DFT results

HSE06 predicts that V_Se^{0} (site 2 of 3) in Ga4Se3Te3 (Cm) (30-atom cell, from the pure elements) (remark: doubtful: it includes the strain energy of another functional's geometry) has a defect formation energy of 2.32 eV.
PBEsol gives Mg_Pt^{0} in MgPt2Ga (P4/mmm) (32-atom cell, from the pure elements) a defect formation energy of 1.41 eV.
r2SCAN predicts that V_In^{0} (site 5 of 5) in In5GaP2As4 (P3m1) (48-atom cell, from the pure elements) (remark: doubtful) has a defect formation energy of 3.57 eV.
PET-OMat-S+D3(BJ) (machine-learned potential) gives V_Zn^{0} (site 2 of 2) in BeHg3Zn2Te6 (Cm) (36-atom cell, from the pure elements) a defect formation energy of 1.47 eV.
PBEsol gives Al_Ga^{0} in GaAl3P2As2 (P-4m2) (32-atom cell, from the pure elements) a defect formation energy of -0.36 eV.
SevenNet-l3i5 (machine-learned potential) predicts that V_O^{0} in thallium(I) periodate (TlIO4) (I41/a) (24-atom cell, from the pure elements) has a defect formation energy of -0.42 eV.
SCAN predicts that V_In^{0} (next to 3 As and 1 P) in In2Ga3P4As (Cm) (30-atom cell, from the pure elements) (remark: doubtful: it includes the strain energy of another functional's geometry) has a defect formation energy of 2.71 eV.
rVV10 predicts that V_Zr^{0} (next to 6 S) in Zr2Sn3S5Se5 (P3m1) (45-atom cell, from the pure elements) has a defect formation energy of 7.68 eV.
HSE06 predicts that a neutral O vacancy (site 2 of 6) in MgZnO2 (Pmm2) (32-atom cell, from the pure elements) (remark: doubtful: it includes the strain energy of another functional's geometry) has a defect formation energy of 4.50 eV.
PBEsol gives V_O^{0} (site 3 of 3) in LiBa5Nb4O15 (R-3m) (25-atom cell, from the pure elements) a defect formation energy of 6.17 eV.
PBEsol gives V_As^{0} in Ga4NP2As (Pmm2) (32-atom cell, from the pure elements) a defect formation energy of 2.06 eV.
PBEsol predicts that V_Y^{0} in YCoBN (P4/nmm) (32-atom cell, from the pure elements) has a defect formation energy of 5.95 eV.
r2SCAN predicts that a neutral Zr-on-Ni antisite in ZrNi2Cu (I4/mmm) (32-atom cell, from the pure elements) has a defect formation energy of 2.04 eV.
PBEsol predicts that a neutral Al vacancy in Y3CuGa2Al3 (P31m) (27-atom cell, from the pure elements) has a defect formation energy of 1.92 eV.
optB88-vdW predicts that Pt_Al^{0} in PtAl4Si (P4/mmm) (24-atom cell, from the pure elements) (remark: doubtful: it includes the strain energy of another functional's geometry) has a defect formation energy of -0.43 eV.
HSE06 gives v_Ru^{0} in MgVRu2 (P4/mmm) (32-atom cell, from the pure elements) (remark: doubtful: it includes the strain energy of another functional's geometry) a defect formation energy of 2.26 eV.